Relaxed structures from a DFT study of these cases:
- cleavage on the (100) plane of RuAl (Pm-3m)
- the (100) surface of RuAl (Pm-3m); cut between atomic planes 1.49 Å apart, with Ru outermost on one side and Al on the other

They can include metastable forms, forms that only their symmetry keeps from distorting, and reference structures, such as a clean host or a free molecule. Many lattices were held, and may come from another functional. Learned potentials proposed many of the starting structures, and made any amorphous part.

A slab (12 Al and 12 Ru atoms, net moment 2.9 μB), relaxed in r2SCAN with the first 8 atoms held:
24
Lattice="2.981 0 0 0 5.9619 0 0 0 28.9" pbc="T T F"
Al 1.49 1.49 12.212
Al 1.49 4.471 12.212
Ru 0 0 13.702
Ru 0 2.981 13.702
Al 1.49 1.49 15.193
Al 1.49 4.471 15.193
Ru 0 0 16.683
Ru 0 2.981 16.683
Al 1.49 1.49 6.455
Al 1.49 4.471 6.455
Ru 0 0 7.681
Ru 0 2.981 7.681
Al 1.49 1.49 9.244
Al 1.49 4.471 9.244
Ru 0 0 10.72
Ru 0 2.981 10.72
Al 1.49 1.49 18.158
Al 1.49 4.471 18.158
Ru 0 0 19.662
Ru 0 2.981 19.662
Al 1.49 1.49 21.092
Al 1.49 4.471 21.092
Ru 0 0 22.596
Ru 0 2.981 22.596

A slab (12 Al and 12 Ru atoms), relaxed in r2SCAN with the first 8 atoms held:
24
Lattice="2.981 0 0 0 5.9619 0 0 0 28.9" pbc="T T F"
Al 1.49 1.491 12.212
Al 1.49 4.472 12.212
Ru 0 0.001 13.702
Ru 0 2.982 13.702
Al 1.49 1.491 15.193
Al 1.49 4.472 15.193
Ru 0 0.001 16.683
Ru 0 2.982 16.683
Al 1.49 1.491 6.46
Al 1.49 4.472 6.46
Ru 0 0 7.684
Ru 0 2.982 7.684
Al 1.49 1.491 9.247
Al 1.49 4.472 9.246
Ru 0 0 10.721
Ru 0 2.982 10.721
Al 1.49 1.491 18.137
Al 1.49 4.472 18.161
Ru 0 0.041 19.651
Ru 0 2.941 19.651
Al 1.49 4.472 20.951
Al 1.49 1.491 21.218
Ru 0 3.216 22.547
Ru 0 5.728 22.547
